Calculated properties

Task: estimate the r2SCAN+rVV10 result for VO(AsO4) in P-1.
Answer: formation energy from the elements -1.9 eV/atom

Task: estimate the rev-vdW-DF2 result for boron monosulfide (BS) in No. 12.
Answer: formation energy from the elements -0.5 eV/atom

Task: estimate the r2SCAN result for RuPtGa2 in No. 225.
Answer: formation energy from the elements -0.5 eV/atom

Task: estimate the HSE06+D3 result for CdSiN2 in Pna21.
Answer: formation energy from the elements -0.7 eV/atom

Q: What does r2SCAN give for TlLa2AlTa2O10 in C2/c?
A: The formation energy from the elements is -3.2 eV/atom.

Q: What does r2SCAN+rVV10 give for SrTh3RuS3 in No. 123?
A: The formation energy from the elements is -1.7 eV/atom.

Q: What does r2SCAN+rVV10 give for CsThIr3Si3 in No. 129?
A: The formation energy from the elements is -0.9 eV/atom.

Q: What does r2SCAN+rVV10 give for CsTaWN4 in P-3m1?
A: The formation energy from the elements is -0.8 eV/atom.